First-principles data

Calculations on the reaction Hhfac → C5HF6O2* + H* (by C-H scission; Hhfac = hexafluoroacetylacetone (enol)) on bare Ru(0001) (1.01 nm² cell) with RPBE//r2SCAN+rVV10 (remark: not checked against measurements) yield a ΔE, separated reactants → adsorbed products of -0.01 eV.
Calculations on the H2O* + F* → HF* + OH* step on the (321) surface of Mo with optB88-vdW//rev-vdW-DF2 (remark: not checked against measurements) yield a ΔE_r (each adsorbed species calculated separately) of 0.43 eV.